Computed values

wurtzite GaN in P6_3mc, no. 186, complex of a substitutional phosphorus impurity at the nitrogen site and a substitutional cadmium impurity at the gallium site (PN–CdGa), charge 0, spin 1/2, about Cs symmetry, nucleus: Ga with 3 N at 1.92 to 1.93 Å and 1 P at 2.23 Å, 2.23 Å from the atom with the most spin; hybrid DFT (HSE06) (remark: the isotropic part lacks core polarization); gallium-69 hyperfine parameter along the principal axis of weakest coupling -46.0 MHz; ⁶⁹Ga A-tensor eigenvalue of intermediate magnitude -51.4 MHz; ⁶⁹Ga A-tensor eigenvalue of largest magnitude -52.4 MHz